DFT results

formula  symmetry  case  method  remark  result
Ti4AuZn intermetallic  P4/mmm, no. 123  -  PET-OMat-S (machine-learned potential)  -  shear modulus (Hill average) 53.24 GPa; Young's modulus (Hill average) 138.2 GPa; elastic constant C11 178.1 GPa; elastic constant C12 62.49 GPa; elastic constant C13 99.24 GPa; elastic constant C33 150.8 GPa
TiNi2Sn intermetallic  Fm-3m, no. 225  (110) slab, thickness t = 6.4 Å  N12  -  density of states within about 0.2 eV of the Fermi level 1.041 states/eV per atom
TaCo4Ag intermetallic  F-43m, no. 216  -  PBEsol+DMFT  -  largest lasting moment of a d shell in the paramagnet 0.476 μB; largest instantaneous moment of a d shell 1.515 μB
LaYPt4Ni6 intermetallic  Immm, no. 71  -  r²SCAN  -  mean distance from La to its 18 nearest neighbours 3.194 Å
vanadium sulfide (V5S4)  I4/m, no. 87  silver dopant on a vanadium site (Ag_V) (12-fold site), 1/15 substitution  HSEsol  -  density of states within about 0.4 eV of the Fermi level 0.414 states/eV per atom
Ti3VRu8Ni4 intermetallic  I4/mmm, no. 139  -  r²SCAN  -  volume 13.0 Å³/atom
Ti6C2N  P4_2/mnm, no. 136  (100) slab, thickness t = 5.0 Å  r²SCAN  -  work function 3.07 eV
bismuth tantalum oxide (Bi4Ta2O11)  P-1, no. 2  -  DD-r2SCANH  -  computed widest gap near the Fermi level 4.624 eV; computed gap between filled and empty levels 4.624 eV
ordered Cd0.2Zn0.8Se0.3S0.5Te0.2  C2, no. 5  -  PBEsol0  doubtful: it includes the strain energy of another functional's geometry  energy of mixing from CdZn4Se4Te and CdZn4S4Te in the Imm2 structure 6.480 meV/atom
Ag2Sb2Se5S  Cm  -  r²SCAN  -  mean distance from Se to its 3 nearest neighbours 2.669 Å; mean distance from S to its 3 nearest neighbours 2.650 Å
HgAg2GeSOTe2  P1, no. 1  -  r²SCAN  doubtful: it relaxed to a cell whose proportions differ from the given one's by over 8%  shear modulus (Hill average) 11.77 GPa; Young's modulus (Hill average) 32.03 GPa; highest zone-centre vibration of the computed cell 650.7 cm⁻¹; energy of mixing from Ag2HgGeS2Te2 and Ag2HgGeO2Te2 in the C2 structure 32.19 meV/atom; Poisson's ratio (Hill average) 0.360; longitudinal speed of sound in a polycrystal 2.828 km/s
scandium copper selenide (Sc2CuSe)  P2_1/m, no. 11  tellurium dopant on a selenium site (Te_Se), 1/8 substitution  HSE  -  density of states within about 0.4 eV of the Fermi level 0.474 states/eV per atom
NbMoCo8Al2 intermetallic  P3m1, no. 156  neutral cobalt vacancy (V_Co) (site 1 of 4), 36 atoms/cell  r2SCAN+rVV10  -  density of states within about 0.4 eV of the Fermi level 0.916 states/eV per atom; spin polarisation near the Fermi level -38.72 %; net spin moment of the cell 41.03 μB; largest spin moment on one atom 1.838 μB
niobium ruthenium silicide (NbRu5Si4)  P4/mmm, no. 123  (110) slab, thickness t = 6.2 Å  HSE  doubtful  density of states within about 0.2 eV of the Fermi level 0.334 states/eV per atom
Ti6C3SO  C2, no. 5  -  SCAN+rVV10  -  density of states within about 0.4 eV of the Fermi level 0.423 states/eV per atom
Pt3Ni7 intermetallic  Pmm2, no. 25  -  GGA-PBEsol  -  lattice constant a 2.614 Å; lattice constant b 3.482 Å; lattice constant c 13.13 Å